According to r2SCAN-D4/SMD//B3LYP-D4, the aqueous cleavage of the Si-O bond of Si(OH)3-OSO2OH (a cluster model of SiO2 in sulfuric acid) by H3PO4 (3 further explicit waters, etchant at 1 mol/L, an alternative to the lowest path found, associative path) (remark: this method missed its lab check) has an effective activation Gibbs energy at 25 °C (maximum rise above the lowest preceding minimum, reactants included) of 43.4 kJ/mol.